Calculated properties

At the HSE06+D3(BJ) level, In2Ga2STe3 (space group Pm) shows a K0 of 29 GPa. At the DFT-PBEsol level, monoclinic ordered Ba0.5Sr1.5MgSbAs (space group No. 8) (remark: doubtful) shows an average high-frequency dielectric constant of 9.960 and a zero-frequency electronic refractive index (directional average) of 3.156. According to DD-r²SCANH, orthorhombic ordered Ga0.2Al0.8As (space group No. 44) has a theoretical smallest valence-to-conduction band gap at the same k-point of 2.385 eV. At the TASK level, Cs3At2IBr3Cl3 (space group Cm) (remark: doubtful) shows a directional harmonic mean hole mass ⟨1/mh*⟩⁻¹ of 1.568 m0.